Calculated properties

With PET-OMat-S (machine-learned potential), we obtain for monoclinic ordered Hf₀.₂Ti₀.₈C [C2/m] (remark: without LO-TO splitting) a highest optical phonon frequency at Γ of 688 cm^-1. Calculations on Cu2SnSSe2 [Cmc21] with PBEsol (remark: without LO-TO splitting) yield a highest optical phonon frequency at Γ of 286 cm^-1. Calculations on tetragonal intermetallic RuCuAl₃ [I4mm] with PBEsol (remark: without LO-TO splitting) yield a highest optical phonon frequency at Γ of 431 cm^-1. Calculations on rhombohedral intermetallic Pt₃Ag₂ [R3̄m] with EAM (force field) (remark: without LO-TO splitting) yield a highest optical phonon frequency at Γ of 173 cm^-1. Calculations on tetragonal Y₅SiSe₄ [I4/m] with PBEsol (remark: without LO-TO splitting) yield a highest optical phonon frequency at Γ of 325 cm^-1. With PBEsol, we obtain for trigonal sodium lithium cobalt hydride (Na₂LiCoH₆) [P3̄m1] (remark: without LO-TO splitting) a highest optical phonon frequency at Γ of 1817 cm^-1. Calculations on orthorhombic intermetallic AgIn₅ [Cmmm] with MACE-MPA-0 (machine-learned potential) (remark: without LO-TO splitting) yield a highest optical phonon frequency at Γ of 109 cm^-1. With PET-OMat-S (machine-learned potential), we obtain for tetragonal strontium zinc bismuth antimonide (SrZnBiSb) [I4/mmm] (remark: without LO-TO splitting) a highest optical phonon frequency at Γ of 160 cm^-1. With PBEsol, we obtain for orthorhombic barium copper manganese selenide (BaCuMnSe₃) [Cmcm] (remark: without LO-TO splitting) a highest optical phonon frequency at Γ of 209 cm^-1. Calculations on orthorhombic BiCuSF₂ [Cmcm] with PBEsol (remark: without LO-TO splitting) yield a highest optical phonon frequency at Γ of 461 cm^-1. With PBEsol, we obtain for tetragonal intermetallic Ti₄Ru₅Ga [P4/mmm] (remark: without LO-TO splitting) a highest optical phonon frequency at Γ of 376 cm^-1. With PBEsol, we obtain for orthorhombic ZrAsS [Immm] (remark: without LO-TO splitting) a highest optical phonon frequency at Γ of 318 cm^-1. Calculations on Zn3Al [R-3m] with SevenNet-0 (machine-learned potential) (remark: without LO-TO splitting) yield a highest optical phonon frequency at Γ of 232 cm^-1. Calculations on monoclinic LaBS₃ [P2₁/m] with PBEsol (remark: without LO-TO splitting) yield a highest optical phonon frequency at Γ of 868 cm^-1. With SevenNet-0 (machine-learned potential), we obtain for Cs2K2CdP2 [R-3m] (remark: without LO-TO splitting) a highest optical phonon frequency at Γ of 325 cm^-1. With PBEsol, we obtain for orthorhombic ordered In₀.₅Al₀.₅S [Ima2] (remark: without LO-TO splitting) a highest optical phonon frequency at Γ of 472 cm^-1.